First-principles data

hybrid DFT (HSE06) predicts that the vacancy–vacancy complex (V_O–V_Hf) in monoclinic hafnia (O site surrounded by 3 Hf atoms averaging 2.08 Å away, m_tot(q = -2) = 0 μB, m_tot(q = -3) = 1 μB, q = -3 not in its ground-state configuration) (remark: such energies were too low in their lab check) has an E_abs for electron photoemission to the conduction band from q = -3 (vertical) of 1.92 eV.